Computed values

We ran r2SCAN meta-GGA on Ba2ZnPoO6 in Fm-3m, no. 225 and found that its heat of formation is -1.99 eV atom⁻¹.
When Ti5CuAl4 in P4/m, no. 83 is calculated with r2SCAN meta-GGA, the net magnetic moment μ is 0.00 Bohr magnetons per atom.